formula	system	method	remark	result
thermal ALD of WSi2 on Si-terminated tetragonal WSi2(112) using WOF4, SiCl4 and H2 in sequence	doses: 10 Pa for 2 s then 100 Pa for 10 s then 100 Pa for 10 s, with 5 s purges	a mean-field microkinetic model on RPBE//rev-vdW-DF2 (worse than guessing on published processes)	this model missed its lab check; some by-products' volatility is assumed; saturation is unsure, as dense layers rebuild the surface; no growth of WSi2; that may be false, as this functional puts deposition too far uphill	net Si growth per cycle (400 °C) -0.0059 atoms/nm²
thermal ALD of TiSi2 on Si-terminated C49-TiSi2(021) (axes a < c < b) from Ti(N(CH3)2)2Cl2, then SiH3CH3	doses: 10 Pa for 2 s then 100 Pa for 10 s, with 5 s purges	a mean-field microkinetic model on optB88-vdW//rev-vdW-DF2 (worse than guessing on published processes)	this model missed its lab check; growth from the precursor alone may be false; the model has no sink for the precursor's carbon, so any that stays limits growth; saturation is unsure, as dense layers rebuild the surface; no growth of TiSi2, with solid TiN favoured; that may be false, as this functional puts deposition too far uphill	net Si growth per cycle (100 °C) 0.00 atoms/nm²; net Ti growth per cycle (100 °C) 0.00 atoms/nm²; net Si growth per cycle (200 °C) 0.00 atoms/nm²; net Ti growth per cycle (200 °C) 0.00 atoms/nm²
thermal ALD of ZrSi2 on Si-terminated ZrSi2(021) (axes c < a < b) from ZrCpCl3, then SiH3CH3	doses: 10 Pa for 2 s then 100 Pa for 10 s, with 5 s purges	a mean-field microkinetic model on RPBE//rev-vdW-DF2 (worse than guessing on published processes)	this model missed its lab check; the model has no sink for the precursor's carbon, so any that stays limits growth; no growth of ZrSi2, with solid C favoured; that may be false, as this functional puts deposition too far uphill	net Si growth per cycle (400 °C) 0.00 atoms/nm²; net Zr growth per cycle (400 °C) 0.00 atoms/nm²
plasma-free ALD of Ti5Si3 on Si/Ti-terminated Ti5Si3(0001) using Ti(CH3CH(CH3)O)4 followed by SiH4 and then H2	doses: 10 Pa for 2 s then 100 Pa for 10 s then 100 Pa for 10 s, with 5 s purges	a mean-field microkinetic model on optB88-vdW//rev-vdW-DF2 (worse than guessing on published processes)	this model missed its lab check; the model has no sink for the precursor's carbon, so any that stays limits growth; no growth of Ti5Si3, with solid SiO2 favoured; that may be false, as this functional puts deposition too far uphill; not yet steady	net Si growth per cycle (200 °C) 0.069 atoms/nm²; net Ti growth per cycle (200 °C) 0.00 atoms/nm²
thermal ALD of TiSi on Si-terminated TiSi(210) (axes b < c < a) from TiCpCl3, then SiH3CH3	doses: 10 Pa for 2 s then 100 Pa for 10 s, with 5 s purges	a mean-field microkinetic model on r2SCAN+rVV10//rev-vdW-DF2 (worse than guessing on published processes)	this model missed its lab check; the model has no sink for the precursor's carbon, so any that stays limits growth; some by-products' volatility is assumed; no growth of TiSi, with solid C favoured; that may be false, as this functional puts deposition too far uphill	net Si growth per cycle (100 °C) 0.00 atoms/nm²; net Ti growth per cycle (100 °C) 0.00 atoms/nm²; net Si growth per cycle (300 °C) 0.00 atoms/nm²; net Ti growth per cycle (300 °C) 0.00 atoms/nm²